Computed values

| compound | symmetry | case | theory | remark | result |
|---|---|---|---|---|---|
| α-tellurium(IV) oxide | P41212, tetragonal | F_O defect | r²SCAN with HSE06 band edges | - | (+/−) thermodynamic transition level above the valence band edge 2.82 eV; (+/−) thermodynamic transition level below the conduction band edge 1.33 eV |
| orthorhombic ordered Hg0.75Cd0.25S | Pmn21, orthorhombic | v_Hg defect, on the 2a site, fractional coordinates 0, 0.17, 0 | r²SCAN+rVV10 with HSE06 band edges | further charges may be stable | (4+/2+) thermodynamic transition level above the valence band edge 0.06 eV; (4+/2+) thermodynamic transition level below the conduction band edge 0.83 eV; (2+/0) thermodynamic transition level above the valence band edge 0.48 eV; (2+/0) thermodynamic transition level below the conduction band edge 0.41 eV; (0/2−) thermodynamic transition level above the valence band edge 0.61 eV; (0/2−) thermodynamic transition level below the conduction band edge 0.28 eV |
| Ag2InBSe4 | I-4 | Se vacancy | r²SCAN with HSE06 band edges | further charges may be stable | (2+/0) thermodynamic transition level above the valence band edge 0.35 eV; (2+/0) thermodynamic transition level below the conduction band edge 1.16 eV |
| quartz (silicon(IV) oxide) | P3221, trigonal | S_O–K_i pair | PBE0 | S_O–K_i(+1) is lower with its parts further apart; the host may rearrange around S_O–K_i(-1) | (+/−) thermodynamic transition level above the valence band edge 6.65 eV |
| monoclinic Y2OS2 | P21/c, monoclinic | H_i defect | HSE06 | - | (+/−) thermodynamic transition level above the valence band edge 1.99 eV; (+/−) thermodynamic transition level below the conduction band edge 1.59 eV |
| cubic Ca3In2Si3O12 | Ia-3d, cubic | N_O defect | r²SCAN with HSE06 band edges | - | (2+/+) thermodynamic transition level above the valence band edge 1.27 eV; (2+/+) thermodynamic transition level below the conduction band edge 4.39 eV; (+/0) thermodynamic transition level above the valence band edge 1.90 eV; (+/0) thermodynamic transition level below the conduction band edge 3.76 eV; (0/−) thermodynamic transition level above the valence band edge 2.98 eV; (0/−) thermodynamic transition level below the conduction band edge 2.69 eV |
| zinc rhodate spinel | - | Al_Zn defect | r²SCAN with HSE06 band edges | further charges may be stable | (+/0) thermodynamic transition level above the valence band edge 2.69 eV; (+/0) thermodynamic transition level below the conduction band edge 0.21 eV |
| zinc-blende CdTe | F-43m | F on Te's site | r²SCAN+rVV10 with HSE06 band edges | - | (+/−) thermodynamic transition level above the valence band edge 1.14 eV; (+/−) thermodynamic transition level below the conduction band edge 0.43 eV |